DFT results

a collision-limit estimate on ωB97M(2)//PBE0-D3(BJ) gives the gas-phase reaction AsH3 → AsH2 + H (remark: not checked against measurements) a log10 of an upper bound on the high-pressure rate constant in s⁻¹ at 200 °C of -17.6, a log10 of an upper bound on the high-pressure rate constant in s⁻¹ at 300 °C of -11.6 and a log10 of an upper bound on the high-pressure rate constant in s⁻¹ at 400 °C of -7.4. a collision-limit estimate on ωB97M(2)//PBE0-D3(BJ) predicts that the gas-phase reaction FeCpEt(CO)2 → FeCpEt(CO) + CO (remark: not checked against measurements; a ground state's spin is unsure) has a log10 of an upper bound on the high-pressure rate constant in s⁻¹ at 200 °C of 0.4, a log10 of an upper bound on the high-pressure rate constant in s⁻¹ at 300 °C of 3.4 and a log10 of an upper bound on the high-pressure rate constant in s⁻¹ at 400 °C of 5.5. a collision-limit estimate on PBE0-D3(BJ) gives the gas-phase reaction VCl3(OtBu) → VCl3 + OtBu (remark: not checked against measurements) a log10 of an upper bound on the high-pressure rate constant in s⁻¹ at 200 °C of -15.8, a log10 of an upper bound on the high-pressure rate constant in s⁻¹ at 300 °C of -9.6 and a log10 of an upper bound on the high-pressure rate constant in s⁻¹ at 400 °C of -5.3. a collision-limit estimate on ωB97M(2)//PBE0-D3(BJ) gives the gas-phase reaction ZrCpH3 → ZrCpH2 + H (remark: not checked against measurements) a log10 of an upper bound on the high-pressure rate constant in s⁻¹ at 200 °C of -17.4, a log10 of an upper bound on the high-pressure rate constant in s⁻¹ at 300 °C of -11.5 and a log10 of an upper bound on the high-pressure rate constant in s⁻¹ at 400 °C of -7.4. a collision-limit estimate on ωB97M-V//PBE0-D3(BJ) predicts that the gas-phase reaction Ru(dmpd)2 → Ru(dmpd) + dmpd (dmpd: 2,4-dimethylpentadienyl) (remark: not checked against measurements; unsure, as CCSD(T) disagrees) has a log10 of an upper bound on the high-pressure rate constant in s⁻¹ at 200 °C of -28.7, a log10 of an upper bound on the high-pressure rate constant in s⁻¹ at 300 °C of -19.8 and a log10 of an upper bound on the high-pressure rate constant in s⁻¹ at 400 °C of -13.5. a collision-limit estimate on PBE0-D3(BJ) gives the gas-phase reaction ReCp(CO)2(NCMe) → ReCp(CO)2 + MeCN (NCMe: acetonitrile) (remark: not checked against measurements) a log10 of an upper bound on the high-pressure rate constant in s⁻¹ at 200 °C of -2.7, a log10 of an upper bound on the high-pressure rate constant in s⁻¹ at 300 °C of 0.8 and a log10 of an upper bound on the high-pressure rate constant in s⁻¹ at 400 °C of 3.3. a collision-limit estimate on ωB97M-V//PBE0-D3(BJ) gives the gas-phase reaction ZrCl(NMe2)3 → Zr(NMe2)3 + Cl (remark: not checked against measurements) a log10 of an upper bound on the high-pressure rate constant in s⁻¹ at 200 °C of -41.7, a log10 of an upper bound on the high-pressure rate constant in s⁻¹ at 300 °C of -31.4 and a log10 of an upper bound on the high-pressure rate constant in s⁻¹ at 400 °C of -24.2. a collision-limit estimate on ωB97M(2)//PBE0-D3(BJ) gives the gas-phase reaction SiH2Cl2 → SiH2Cl + Cl (remark: not checked against measurements) a log10 of an upper bound on the high-pressure rate constant in s⁻¹ at 200 °C of -33.9, a log10 of an upper bound on the high-pressure rate constant in s⁻¹ at 300 °C of -25.0 and a log10 of an upper bound on the high-pressure rate constant in s⁻¹ at 400 °C of -18.7. a collision-limit estimate on r2SCAN-D4//PBE0-D3(BJ) gives the gas-phase reaction HfI(OMe)3 → HfI(OMe)2 + OMe (remark: not checked against measurements) a log10 of an upper bound on the high-pressure rate constant in s⁻¹ at 200 °C of -32.7, a log10 of an upper bound on the high-pressure rate constant in s⁻¹ at 300 °C of -23.5 and a log10 of an upper bound on the high-pressure rate constant in s⁻¹ at 400 °C of -17.1. a collision-limit estimate on ωB97M-V//PBE0-D3(BJ) predicts that the gas-phase reaction [Ga(NEtMe)3]2 → 2 Ga(NEtMe)3 (remark: not checked against measurements) has a log10 of an upper bound on the high-pressure rate constant in s⁻¹ at 200 °C of 2.9, a log10 of an upper bound on the high-pressure rate constant in s⁻¹ at 300 °C of 6.2 and a log10 of an upper bound on the high-pressure rate constant in s⁻¹ at 400 °C of 8.5. a collision-limit estimate on PBE0-D3(BJ) gives the gas-phase reaction [InI3]2 → 2 InI3 (remark: not checked against measurements) a log10 of an upper bound on the high-pressure rate constant in s⁻¹ at 200 °C of 7.4, a log10 of an upper bound on the high-pressure rate constant in s⁻¹ at 300 °C of 9.5 and a log10 of an upper bound on the high-pressure rate constant in s⁻¹ at 400 °C of 10.9. a collision-limit estimate on ωB97M-V//PBE0-D3(BJ) predicts that the gas-phase reaction AuMe3(OH2) → AuMe3 + H2O (remark: not checked against measurements) has a log10 of an upper bound on the high-pressure rate constant in s⁻¹ at 200 °C of 10.0, a log10 of an upper bound on the high-pressure rate constant in s⁻¹ at 300 °C of 11.2 and a log10 of an upper bound on the high-pressure rate constant in s⁻¹ at 400 °C of 12.0. a collision-limit estimate on ωB97M(2)//PBE0-D3(BJ) predicts that the gas-phase reaction CrO2H2 → CrO2H + H (remark: not checked against measurements) has a log10 of an upper bound on the high-pressure rate constant in s⁻¹ at 200 °C of -11.0, a log10 of an upper bound on the high-pressure rate constant in s⁻¹ at 300 °C of -6.1 and a log10 of an upper bound on the high-pressure rate constant in s⁻¹ at 400 °C of -2.6. a collision-limit estimate on CCSD(T)//PBE0-D3(BJ) predicts that the gas-phase reaction AlF → Al + F (remark: not checked against measurements) has a log10 of an upper bound on the high-pressure rate constant in s⁻¹ at 200 °C of -58.2, a log10 of an upper bound on the high-pressure rate constant in s⁻¹ at 300 °C of -45.3 and a log10 of an upper bound on the high-pressure rate constant in s⁻¹ at 400 °C of -36.2. a collision-limit estimate on PBE0-D3(BJ) gives the gas-phase reaction Ir(acac)(C4H6) → Ir(acac) + butadiene (C4H6: butadiene, acac: acetylacetonato) (remark: not checked against measurements) a log10 of an upper bound on the high-pressure rate constant in s⁻¹ at 200 °C of -25.3, a log10 of an upper bound on the high-pressure rate constant in s⁻¹ at 300 °C of -17.4 and a log10 of an upper bound on the high-pressure rate constant in s⁻¹ at 400 °C of -11.8. a collision-limit estimate on ωB97M-V//PBE0-D3(BJ) gives the gas-phase reaction ZrCp2(NMe2)2 → ZrCp2(NMe2) + NMe2 (remark: not checked against measurements) a log10 of an upper bound on the high-pressure rate constant in s⁻¹ at 200 °C of -11.1, a log10 of an upper bound on the high-pressure rate constant in s⁻¹ at 300 °C of -5.7 and a log10 of an upper bound on the high-pressure rate constant in s⁻¹ at 400 °C of -1.9.